{"formula": "Rb2NbSeBr5", "sg": "I4mm", "xc": "PBEsol", "Hill shear modulus [GPa]": 6.57, "aggregate Young's modulus Y (VRH) [GPa]": 16.98, "C11 [GPa]": 26.31, "C12 [GPa]": 5.66, "C13 [GPa]": 10.07, "C33 [GPa]": 18.27}